{"compound": "AlGaNP", "space_group": "R3m, No. 160", "method": "MACE-MPA-0 (machine-learned potential)", "elastic constant C44 [GPa]": 39.64, "Poisson's ratio (Hill average)": 0.291, "Vickers hardness (empirical estimate) [GPa]": 6.468, "longitudinal speed of sound in a polycrystal [km/s]": 6.271, "transverse speed of sound in a polycrystal [km/s]": 3.402, "elastic Debye temperature [K]": 449.5}
{"compound": "TaLaCa2O6", "space_group": "R-3, No. 148", "method": "OFR2", "calculated smallest direct gap [eV]": 4.075}
{"compound": "MgZnSe2", "space_group": "R-3m", "method": "GGA-PBEsol", "remark": "doubtful", "hole mass (harmonic mean over directions) [m_e]": 0.533}
{"compound": "ZrSc3", "space_group": "P4/mmm, No. 123", "method": "WC", "density of states within about 0.2 eV of the Fermi level [states/eV per atom]": 1.629, "mean Fermi velocity [10⁵ m/s]": 2.171}
{"compound": "MgRh2CuB", "space_group": "P4/mmm", "system": "on the lattice of MgRh2PtB", "method": "DFT-LDA", "density of states within about 0.2 eV of the Fermi level [states/eV per atom]": 0.204}
{"compound": "MgPd2Zr", "space_group": "P6_3/mmc, No. 194", "method": "r²SCAN", "formation energy [eV per atom]": -0.67}
{"compound": "MgHfCu4", "space_group": "F-43m", "method": "optPBE-vdW", "calculated band gap [eV]": 0.00}
{"compound": "Si5C", "space_group": "Imm2, No. 44", "system": "pressure: 1.5 GPa", "method": "HSE12s", "volume [Å³ per atom]": 16.0}